- Ni2AsPO8 in Imm2: SCAN0 (remark: doubtful: it includes the strain energy of another functional's geometry) NiAsO4–NiPO4 mixing energy (I41md endmembers as reference) 5.390 meV per atom